Calculated properties

With DFT (LDA), we obtain for the (111) surface of antifluorite K2PtCl6 (space group Fm-3m) (17.3 Å film) a γ_surf of 0.20 J/m^2. Calculations on CuPt-ordered In0.5Ga0.5P (space group R3m) with HSE06@PBE yield a theoretical band gap of 1.24 eV. In the lab, it shows a band gap of 1.85 eV (CuPt-ordered, 298 K, ordered alloy, smallest gap observed). With DFT (LDA), we obtain for a thin (001)-oriented layer of ZnF2 (~8 Å thick) an ionisation energy of 7.91 eV. Calculations on a (001) slab of HfTe2 (space group Fd-3m) (t_film = 11.3 Å) with DFT-r2SCAN yield a γ_surf of 0.40 J/m^2. Calculations on a free-standing 2D crystal of InSb3SeS2Te3 with revPBE (remark: doubtful) yield an ionisation energy of 5.37 eV. Calculations on a neutral Ga monovacancy in AlGa2PAs2 (space group I-4m2) (+2% biaxial strain in the (001) plane of the ordered structure, 30-atom supercell, referenced to the pure elements) with DFT-PBE yield an E_form of 3.91 eV. Calculations on elpasolite CrKRb2F6 with DFT-r2SCAN yield a maximum zone-centre phonon frequency ω_max of the modelled cell of 563.2 cm-1 and a largest single-site spin moment (m_max) of 2.845 Bohr magnetons. Calculations on a neutral O monovacancy in Pb2Ag5O6 (space group P-31m) (pure-element reservoirs, 26-atom supercell) with SevenNet-l3i5 (machine-learned potential) yield an E_form of 1.45 eV. With PBEsol+D3(BJ), we obtain for the (11-20) surface of InGaNSb (space group R3m) (9.7 Å film) an average DOS within approximately ±0.2 eV of the Fermi level of 0.123 states/eV per atom. Calculations on a neutral Sn monovacancy (site 1 of 3) in ordered Sn0.375Ge0.625 (space group P3m1) (in the tin-rich limit, using a cell of 32 atoms) with optB86b-vdW (remark: doubtful: it includes the strain energy of another functional's geometry) yield an E_form of 1.97 eV. Calculations on a neutral Al monovacancy in ordered Ga0.75Al0.25N (space group Cmm2) (biaxial ε∥ = +1% on (110), 32 atoms/cell) with HSE06@PBE yield a theoretical max. energy gap near EF of 1.824 eV, a theoretical energy of the lowest unoccupied state relative to the highest occupied state of 0.961 eV, a net μ_spin per cell of 3 Bohr magnetons and a largest single-site spin moment (m_max) of 0.227 Bohr magnetons. In the lab, Ga0.75Al0.25N (alloy, amorphous) shows an optical gap of 4.1 eV (film, from transmission cutoff near 300 nm, UV-visible transmission). Calculations on S substituting for N (next to 2 Al and 4 Sc) in ordered Al0.2Sc0.8N (space group I4/m) (on 1 of 15 sublattice sites) with DFT-PBEsol (remark: doubtful) yield a net μ_spin per cell of 0.203 Bohr magnetons and a largest single-site spin moment (m_max) of 0.007 Bohr magnetons.